First-principles data

At the HSE06 hybrid DFT level, a gallium dangling bond bonded to three N with Si substituted for the gallium atom, near the interface of SiO₂ on the polar faces of Al₀.₂₅Ga₀.₇₅N (depth 0.5 Å in Al₀.₂₅Ga₀.₇₅N from interface 1 between metal-polar (0001) Al₀.₂₅Ga₀.₇₅N and SiO₂) (remark: one site in one model) shows a total spin moment in charge state 0 of 0.00 μ_B, a nearest-neighbor distance of the Si atom, to N, charge state 0 of 1.934 Å and an IAO atomic charge of Si for the defect in charge state 0 of 0.72 e.
At the r2SCAN+rVV10 level, a gain peak (mostly the antisymmetric C-H stretch of CH3 bonded to C) in the infrared difference spectrum (after less before, reacting groups only, field normal to the surface, 20 cm-1 line width) of the step Hf-O-H* + ZnEt2 → Hf-O-ZnEt* + C2H6 (earlier: HfCl4 binds at O-H and loses Cl as HCl, then H2O replaces the grafted group's Cl with OH, releasing HCl (three times)) on low-cristobalite SiO₂(101) (single-silanol coverage: 4.9 nm⁻²) (computational cell 1.6 nm² in area) (remark: not checked against measurements; the product may have lower forms) shows a ΔIIR gained per cell (equal-height single line) of 11 km/mol.
According to HISS, C on O's site next to a vacancy of O in beta-Ga2O3 (C2/m) (on the O site with 3 Ga neighbours at a mean 1.91 Å and the O site with 4 Ga neighbours at a mean 2.01 Å, net spin 1 μB at charge -1 and 0 μB at charge -2, in a metastable form at charge -2) (remark: one charge is never the lowest (negative U); such barriers missed their lab check, and real ones can be far lower) has a classical electron-capture energy barrier from the crossing of the configuration-coordinate curves, initial charge -1 of 0.05 eV and a Marcus barrier for electron capture in charge state -1 of 0.05 eV.
At the r2SCAN meta-GGA level, the Cl–F complex (Cl(O)–Fᵢ) in monoclinic ZrO₂ (minimum-energy configuration at every charge state) (remark: not checked against measurements) shows a relaxation volume (charge state +2, electron reservoir at the VBM) of 19.8 Å3, a defect relaxation volume in charge state +2 at EF = E_CBM of 20.0 Å3, a rate of change of the formation energy with equibiaxial tensile strain in (001), charge +2, Fermi level at the top of the valence band of -3 meV/% and a formation energy change per unit tensile strain under [100] uniaxial stress, q = +2, EF at the valence band maximum of -83 meV/%.
According to PBEsol on HSE06 geometries, the Ge–H complex (Ge(Y)–Hᵢ) in cubic Y₂O₃ (charge +1, spin 1/2, on the Y site with 6 O at a mean 2.28 Å, about C1 symmetry, nucleus: O with 1 Ge at 1.81 Å and 3 Y at 2.33 to 2.53 Å, 1.81 Å from the atom with the most spin) (remark: this charge is never the stable one) has an isotropic ¹⁷O HFCC of -30.7 MHz, a uniaxial hyperfine constant b of the oxygen-17 nucleus (A∥ = a + 2b) of -10.4 MHz, a ¹⁷O nuclear quadrupole coupling e²Qq/h of -5.35 MHz and an integrated spin magnetization in the atom's Voronoi volume of 0.067 electrons.
At the r2SCAN ΔSCF on r2SCAN+rVV10 geometries level, an N atom (bonded to N) of intact adsorbed N2O on hydroxylated m-HfO₂(001) at a bridging OH coverage of 7.6 nm⁻² (coverage 0.95 × 10¹⁴ cm⁻²) (remark: its lab check passed, but had no case like this; less sure, as electrons probably drifted into a level that the hole pulls down) shows a N 1s BE (vs. E_vac of the adsorbate-free surface, one-point calibration to experiment) of 407.34 eV.
At the HSE06 ΔSCF on r2SCAN+rVV10 geometries level, a C atom (bonded to 3 H and C) of intact adsorbed acetic acid on bare In0.5Ga0.5As(110) (coverage 0.69 per nm²) (remark: not checked against measurements; the alloy is an ordered stand-in) shows a ΔBE(C 1s) vs. C bonded to 3 H and C in AcOH(g) of -0.82 eV.
According to r2SCAN+rVV10//rev-vdW-DF2, Cu(iPr-amd) adsorbed on Al/Cu-terminated η2-CuAl(001) (axes b < c < a) (iPr-amd: N,N'-diisopropylacetamidinate) (remark: the same calculation in rev-vdW-DF2 missed its lab check on binding energies) has a harmonic free energy of adsorption at 10 Pa and 200 °C of -3.14 eV, a harmonic free energy of adsorption at 10 Pa and 300 °C of -2.83 eV and a harmonic free energy of adsorption at 10 Pa and 400 °C of -2.51 eV.
According to PBE0-D4//rev-vdW-DF2, solid Re(C7H15O2)O3 (C7H15O2 has SMILES COC(C)(C)C(C)(C)[O-]) (molecular crystal, space group Pbca, 8 formula units per primitive cell) (remark: the same calculation in rev-vdW-DF2 missed its lab check on differences between like compounds) has a static sublimation energy without vibrational contributions of 106.3 kJ mol⁻¹, a ΔH_sub(298 K) estimated as ΔE_static − 2RT of 101.3 kJ mol⁻¹ and a ΔE_disp (D4 part of the static sublimation energy) of 89.5 kJ mol⁻¹.
According to ωB97X-D3(BJ), the gas-phase ligand exchange Pt(CH3)2(cod) + SiH3N(CH3)2 → Pt(N(CH3)2)(CH3)(cod) + SiH3CH3 (cod: 1,5-cyclooctadiene) has a bond length r(Pt–C) (reactant 1, reacting bond) of 2.06 Å, a MBO of the reacting Pt–C bond in reactant 1 of 0.93, a Hirshfeld partial charge on the Pt atom of the first reactant of 0.36 e, a separation between the Si and N atoms of the second reactant's reacting bond of 1.72 Å, a Mayer bond order (MBO) of the reactive Si–N bond in the second reactant of 1.11 and a Hirshfeld charge on Si in the second reactant of 0.34 e.
According to LAK on r2SCAN geometries, an O atom (bonded to 1 In and 2 Ga; 3.97 Å from the defect) at interstitial H (charge -1; as a hydroxyl; nearest metals In at 2.4 Å, In at 2.5 Å, In at 2.5 Å, In at 2.6 Å and Ga at 3.0 Å) in amorphous InGaO_x (In/Ga = 2/1) (remark: such values missed their lab check; a learned potential made the glass; metals trap two of the electrons, and in HSE06 such forms are almost never as stable as charge +1; includes a lasting rearrangement of the glass) has an oxygen-17 quadrupolar coupling C_Q of 3.70 MHz.
According to RPBE on rescaled r2SCAN geometries, the Al_Ru + B_i defect complex in Ru (P6₃/mmc) (supercell size: 96 sites) (remark: not checked against measurements; the interaction reaches far, so further shells and periodic images may matter) has a binding energy (most stable structure identified, positive for attraction and negative for repulsion) of 0.120 eV.
According to harmonic transition-state theory on RPBE//rev-vdW-DF2, Al(CH₃)Cl(a) → AlCl(a) + CH₃(a) at the Al-terminated NiAl(100) surface has a log₁₀ of the forward rate constant kf (s⁻¹) at 200 °C of 7.8, a log₁₀ of the forward rate constant kf (s⁻¹) at 300 °C of 8.6, a log₁₀ of the forward rate constant kf (s⁻¹) at 400 °C of 9.1 and a log10 of the reverse rate constant in s⁻¹ at 300 °C, per site at unit coverages of 2.9.
According to PBE0-D3(BJ)/SMD//B3LYP-D4, H₂SO₄ attack on a MoO₂(OH)-OMoO₂OH cluster representing MoO₃ with Mo–O bond rupture in aqueous medium (pathway with the new ligand coordinating to the metal first, 3 additional explicit waters, preformed etchant complex at 1 mol/L) (remark: this method missed its lab check; the change with temperature is unreliable; the metal has fewer neighbors than in many solids, so may react far more easily than its film; the metal may hold too few waters; ωB97M-V's barriers on metals are below measured ones; forms with a further bridge, which can be much lower, were left out) has a common logarithm of the transition-state theory (TST) rate per bond per second with 1 molar pre-associated etchant at 80 °C of 3.1 and a common logarithm of the transition-state theory (TST) rate per bond per second with 1 molar pre-associated etchant at 160 °C of 2.8.
According to B3LYP-D4/C-PCM, the Si(OH)₃-C₆H₅ cluster (modelling a low-k film, as deposited or after a plasma) undergoing H₃O⁺-assisted hydrolysis of its Si-C bond in water (adduct-free direct pathway, 1 M etchant, 3 added explicit waters) (remark: this method missed its lab check; probably too high, as the hydronium must stay beside the bond) has a ΔG(lower → upper point) at T = 25 °C using the barrier-determining pair from ωB97M-V of 115.0 kJ mol⁻¹.
At the ωB97X-D3(BJ) level, the gas-phase silylation NbBr5 + Si2Cl6 → Nb(SiCl3)Br4 + SiBrCl3 shows a molar activation entropy from infinitely separated reactants along the singlet reaction path at 1 bar and 298 K of -202.3 J/(mol K) and a ΔZPVE from the separated reactants to the singlet TS of 1.3 kJ mol⁻¹.
According to RPBE ΔSCF on r2SCAN+rVV10 geometries, an N atom (bonded to 2 C and Hf, and to Pt of the surface; one of 2 alike) of intact adsorbed Hf(NMe2)4 on bare Pt(111) (coverage 0.94 per nm²) (remark: not checked against measurements) has a N 1s CLS (reference: N bonded to 2 C and Hf in gaseous Hf(NMe2)4, adsorbate-free surface WF added) of 0.63 eV.
At the HSE06 (partly with r2SCAN force constants) + T-matrix and Boltzmann transport level, a S-on-O substitution (S(O)) in tetragonal rutile SnO₂ (direction-averaged value for charge-neutral defects) (remark: the same calculation in r2SCAN missed its lab check) shows a lattice thermal conductivity at room temperature for a defect concentration of 1 × 10¹⁷ cm⁻³ of 47.7 W m⁻¹ K⁻¹, a phonon heat conductivity for 1 × 10¹⁸ defects per cubic centimetre at room temperature of 47.5 W m⁻¹ K⁻¹, a kL (300 K, defect conc. 1e19 cm⁻³) of 46.0 W m⁻¹ K⁻¹, a kph (300 K, defect conc. 1e20 cm⁻³) of 36.8 W m⁻¹ K⁻¹ and a lattice thermal conductivity at room temperature for a defect concentration of 1 × 10²¹ cm⁻³ of 19.0 W m⁻¹ K⁻¹.
At the HSE06 hybrid DFT level, a V_O carrying 2 extra H atoms near the SiO₂ interface with the polar faces of GaN (a-SiO₂/GaN(0001̄) N-face, interface 2, 1.4 Å into the a-SiO₂) (remark: one site in one model) shows a total spin moment in charge state +2 of 0.00 μ_B.
At the r2SCAN+rVV10 level, a C atom (bonded to 3 H and C) of intact adsorbed BuSH on bare (010) surface of NiSi (space group Pnma, b < a and b < c) (coverage 0.89 × 10¹⁴ cm⁻²) (remark: the thin slab distorts; the surface is metastable, as it has a lower form; at best metastable, as a reacted form is lower) shows a smallest bond length d(C–H) of 1.09 Å, a maximum C–H bond length of 1.10 Å, a carbon–carbon bond length of 1.52 Å and a height h above the top non-H atom of the adsorbate-free slab of 3.5 Å.
According to LAK on r2SCAN geometries, an O atom (bonded to 3 In; 3.21 Å from the defect) at an O vacancy with one H 4.1 Å away (charge +1; as H on metal; the missing O was bonded to 4 In; the metals nearest to the vacant site are In at 2.2 Å, In at 2.3 Å, In at 2.5 Å, In at 2.7 Å and Zn at 2.9 Å) in amorphous InZnO_x (In/Zn = 5/1) (remark: such values missed their lab check; a learned potential made the glass) has an oxygen-17 quadrupolar coupling C_Q of 4.43 MHz.
At the r2SCAN+rVV10 level, the reaction OH* + H* → O* + H2(g) (elimination from an adsorbed fragment; the group's H leaves with the other site's H, and its O atom bonds to that site) at two neighbouring top atoms (Al-OH and Al-H) on otherwise hydrogen-covered AlN(0001) surface (θ_H = 0.75 ML, cell area 1.00 nm²) (remark: not checked against measurements; the initial surface has a lower form; the surface rearranged as it relaxed) shows an energy change of reaction, final state = separated products of 0.12 eV and a reaction energy to the adsorbed products, before desorption of -0.05 eV.
According to r2SCAN+rVV10, the reaction N2H4 → NHNH2* + H* (dissociative adsorption) on adsorbate-free Ta(110) (slab model with a 1.23 nm² lateral cell) (remark: this method missed its lab check on barriers) has an Ea (relative to the adsorbed state) of 0.25 eV, an ETS − E(separated reactants) of -1.63 eV and an energy barrier of the reverse step of 2.29 eV.
At the ωB97M-V//ωB97X-D3(BJ) level, the gas-phase dissociative electron attachment e⁻ + Hf(iPr)(NMe2)3 → Hf(iPr)(NMe2)2 + NMe2⁻ (remark: not checked against measurements) shows an Eth (thermochemical, 0 K) of 3.86 eV.
At the r2SCAN+rVV10 level, a shorted capacitor of polar (Pca21) Hf0.5Zr0.5O2 (001) between Mo(110) electrodes (8 cation planes thick, ordered alloy, bcc Mo strained to fit the film, abrupt single-domain model, polarization counted from cubic fluorite, with Hf in place of all the outermost cations at its top interface, polarized toward the top interface, at the interface that the polarization points away from) (remark: not checked against measurements) shows a distance between the film's outermost cation plane and the first electrode plane of 2.79 Å, a buckling of the interfacial electrode plane of 0.27 Å, a net Bader charge on the half of the electrode adjacent to the interface of 3.07 e/nm², a mean O Bader charge (outermost O sites of the film) of -1.24 e and a maximum O–cation rumpling at the film's termination (positive for O outward) of 1.48 Å.
According to r2SCAN+rVV10, the reaction Si-H* + AlMe3 → Si-AlMe2* + CH4 (ligand exchange on a hydrogen-ended surface) on Si(110):H (one H per top-layer Si) (simulation box cross-sectional area: 1.25 nm2) (remark: its k-points omit Γ, so the gap may be too wide) has a slab LUMO energy relative to vacuum after the reaction step (any gaseous product removed) of -3.07 eV.
According to RPBE//rev-vdW-DF2, the reaction RhCl(PF3)2* → RhCl(PF3)* + PF3* on Rh(211) precovered with 5.6 Cl per nm² (1.78 nm² cell) (remark: a bond is so stretched that an adsorbate may be little more than its pieces; an adsorbed state may be short-lived; it may split as it lands) has a reaction barrier measured from the adsorbed reactant of 0.05 eV.
At the r2SCAN+rVV10 level, the reaction P-O + HBr → P-Br + H-O of one molecule with one P-O bond in P-doped amorphous SiO2 (PSG) with eight Si atoms for every P atom (simulation cell Si₃₂P₄O₇₄) (mean value for 3 representative bonds) (remark: barely checked against measurements; the glass is a bond-switching model; probably about 0.2 eV too low, to judge by coupled cluster on molecules; at some sites a higher saddle may lie on the way) shows a reaction barrier measured from the molecule's most stable state beside the bond of 2.49 eV.
According to harmonic transition-state theory on rev-vdW-DF2, the reaction SiH3Cl* → SiH3* + Cl* on Si-terminated MnP-type RhSi(011) (axes b < a < c) precovered with 4.4 PF3 per nm² (slab area 1.58 × 10⁻¹⁴ cm² per cell) (remark: this method missed its lab check on clean surfaces' barriers; an adsorbed state may be short-lived) has a log₁₀ of the forward rate constant kf (s⁻¹) at 200 °C of -3.5, a log₁₀ of the forward rate constant kf (s⁻¹) at 300 °C of -1.0 and a log₁₀ of the forward rate constant kf (s⁻¹) at 400 °C of 0.8.
At the PBEsol on HSE06 geometries level, B-site Zn in BN (F-43m) (charge +1, spin 1, about C3v symmetry, nucleus: B with 4 N at 1.52 to 1.57 Å, 1.52 Å from the atom with the most spin, mean of 3 alike) shows a ¹¹B isotropic HFCC of -3.50 MHz, a ¹¹B anisotropic hyperfine constant b (A∥ = a + 2b) of 0.35 MHz, a ¹¹B quadrupolar coupling constant CQ of -0.29 MHz and an integrated spin magnetization in the atom's Voronoi volume of 0.000 electrons.
At the HSE06 hybrid DFT level, a vacancy of O in ceria (CeO2) (Fm-3m) (net spin 1 μB at charge +1 and 2 μB at charge 0) shows a (+/0) charge transition level above the VBM of 2.99 eV and a (+/0) charge transition level below the CBM of 0.64 eV.
At the rev-vdW-DF2 level, a parallel-stacked MoSi₂N₄ bilayer on the sliding path from AbBcBbA BcCaCcB to AbBcBbA CaAbAaC stacking (biaxial strain ε = -4%, site order: bottom to top, uppercase = anion) (remark: the same calculation in r2SCAN+rVV10 missed its lab check) shows a width of a shear stacking boundary according to the Frenkel-Kontorova model of 8.55 nm.